4H-silicon carbide (P63mc), hydrogen interstitial complexed with a chlorine dopant on a carbon site, C(h) site, total magnetization 1 μ_B (q = +1) and 0 μ_B (q = 0), metastable structure at q = +1 by DD-r2SCAN (remark: from an extrapolated curve; such barriers missed their lab check, and real ones can be far lower) -> classical hole capture barrier at charge 0 from the configuration coordinate diagram 2.23 eV